## amorphous In-Ga-Zn oxide (In:Ga:Zn = 5:1:3), 8 Ga atoms, defect-free, quenched sample 6
HSE06 on r2SCAN geometries results
remark: such values missed their lab check; a learned potential made the glass
average magnitude of the ⁷¹Ga quadrupole coupling constant C_Q over all Ga atoms: 18.3 MHz
⁷¹Ga QCC C_Q (mean magnitude over the 4 atoms with oxygen coordination number 4): 17.9 MHz
⁷¹Ga QCC C_Q (mean magnitude over the 3 atoms with oxygen coordination number 5): 18.0 MHz